First-principles data

| Formula | Symmetry | Case | Method | Result |
|---|---|---|---|---|
| BaZnGa (11$\bar{2}$0) | No. 194 | 8.7-Å-thick slab | HSE06 | calculated energy band gap 0.0 eV |
| 6H-BaRuO$_3$ | No. 194 | Se substituting for O (site 2 of 2), site fraction 1/18 | r2SCAN+D3(BJ)-ATM | energy of substitution 4.3 eV |